Simulation summary

Crystal & Functional & Remark & Ideal work of separation (W_sep) [J/m^2] \\
\hline
BaO(100) with a Ca(100) overlayer & r2SCAN+rVV10 & this method failed a lab check: work of separation & 1.05 \\